{"compound": "Sb2S3", "space_group": "C2/m", "system": "+3% biaxial strain in the (001) plane", "method": "PBE+D3(BJ)", "strain-induced change in total energy [meV/atom]": 8.659, "direction-averaged in-plane stress σip (positive for tension) [GPa]": 1.839}
{"compound": "KNaCl2", "space_group": "No. 164", "system": "+1.5% (0001) biaxial strain", "method": "PET-OMat-S (machine-learned potential)", "strain-induced change in total energy [meV/atom]": 1.529, "direction-averaged in-plane stress σip (positive for tension) [GPa]": 0.575}
{"compound": "Si", "space_group": "No. 12", "system": "+1.6% (001) biaxial strain", "method": "DFT-PBEsol", "strain-induced change in total energy [meV/atom]": 5.091, "direction-averaged in-plane stress σip (positive for tension) [GPa]": 2.415}
{"compound": "matlockite-type BaFBr", "space_group": "No. 129", "system": "uniaxial strain ε = -2.4% along [110]", "method": "DFT-PBE", "strain-induced change in total energy [meV/atom]": 2.433, "uniaxial normal stress (compression negative) [GPa]": -1.268}